Calculated properties

| Compound | Space group | Theory | Enthalpy of formation [eV/atom] | observed |
|---|---|---|---|---|
| GdScTeO$_6$ | P321 | DFT-r2SCAN | -2.72 | - |
| Mg13Mn17O48 | P-1 | r2SCAN+U | -2.12 | - |
| CaHg$_2$O$_2$ | Cmc2$_1$ | DFT-r2SCAN | -1.51 | - |
| lithium aluminum telluride | P$\bar{4}$m2 | r2SCAN+rVV10 | -0.81 | - |
| aluminium oxyfluoride | Pnma | r2SCAN+rVV10 | -3.58 | - |
| MgFe17Hg4Zn4 | P4/m | DFT-r2SCAN | 0.11 | - |
| CaHf(PO$_4$)$_2$ | Pnma | DFT-HSE06 | -2.98 | - |
| Ta$_2$VO$_6$ | I4$_1$/amd | DFT-HSE06 | -2.81 | - |
| Cu$_{11}$MnAs$_4$S$_{13}$ | I$\bar{4}$ | DFT-r2SCAN | -0.34 | - |
| ordered K$_{0.5}$Na$_{0.5}$BiTe$_2$ | R$\bar{3}$m | r2SCAN+rVV10 | -0.69 | - |
| Cd$_8$Zn$_{23}$InNTe$_{31}$ | P1 | HSEsol | -0.53 | - |
| digallium triselenide | P6$_1$ | DFT-r2SCAN | -0.70 | Ga2Se3 (cubic, F-43m): formation enthalpy -408.8 kJ/mol, or -0.8474 eV/atom (298 K) |
| Sc6Hf2N7 | P3m1 | DFT-r2SCAN | -2.01 | - |
| ZrTc$_4$Ge$_2$ | C2/m | DFT-r2SCAN | -0.23 | - |
| Ti$_2$Os$_3$Si | Cmcm | DFT-r2SCAN | -0.74 | - |
| Nd3Zn2Cl2 | I4/mmm | r2SCAN+rVV10 | -1.19 | - |
| Na$_2$MgAl$_{10}$O$_{16}$F$_2$ | P3m1 | DFT-r2SCAN | -3.22 | - |
| MnFe$_3$N$_4$ | R3m | DFT-r2SCAN | -0.22 | - |
| Ba$_4$Sm$_2$Cu$_5$NbO$_{14}$ | P4/mbm | DFT-r2SCAN | -2.38 | - |
| La$_2$IrGe$_3$ | Fmmm | r2SCAN+rVV10 | -0.94 | - |
| Ta$_3$C$_2$ | Fddd | DFT-r2SCAN | -0.65 | - |
| TiSi$_3$C$_4$ | R3m | DFT-r2SCAN | -0.26 | - |
| Ba16OTe15 | R3m | r2SCAN+rVV10 | -2.11 | - |
| 2H beta-copper thiocyanate | - | DFT-r2SCAN | 0.14 | - |